When an inhibitor layer of CF3C2H4SH (bound by CF3C2H4SH + OH* → C3H4SF3* + H2O) on amorphous HfO2 surface with an OH density of 6.7 nm⁻² (1.19 nm² surface unit cell) is calculated with HSE06-D3(BJ)//r2SCAN+rVV10 (remark: r2SCAN+rVV10 missed its lab check on layers' densities and losses; one patch of a glass that a learned potential made), the saturation coverage (until sites run out or further molecules gain over 0.5 eV less than the first) is 3.3 molecules per nm².

When an inhibitor layer of (dimethylamino)dimethyl(3,3,3-trifluoropropyl)silane (bound by SiMe2(C2H4CF3)(NMe2) → SiC6H13NF3* + CH3*) on clean (110) facet of W (1.48 nm² surface unit cell) is calculated with r2SCAN+rVV10 (remark: this method missed its lab check on layers' densities and losses; this form may be reached only by further steps), the saturation coverage (until sites run out or further molecules gain over 0.7 eV less than the first) is 1.3 molecules per nm².

We ran rev-vdW-DF2//r2SCAN+rVV10 on an inhibitor layer of phenol (bound by phenol → C6H5O* + ½ H2) on bare TiN(100) slab (1.78 nm² surface unit cell) (remark: r2SCAN+rVV10 missed its lab check on layers' densities and losses; its electronic state is in doubt) and found that its saturation coverage (until sites run out or further molecules gain over 1.3 eV less than the first) is 5.6 molecules per nm².